Calculated properties

Crystal, Space group, Functional, Density of states within about 0.4 eV of the Fermi energy [states/eV per atom]
Al11Ti5, #99, optB88-vdW, 0.458
GeSb3Zr5, #193, DFT-PBEsol, 0.474